SiC (F-43m), coherent twin boundary on (111), a rotation twin, with 10×10²⁰ free holes per cm³
functional: LDA on r2SCAN geometries
remark: not checked against measurements
fault energy per unit area: -15.6 mJ/m²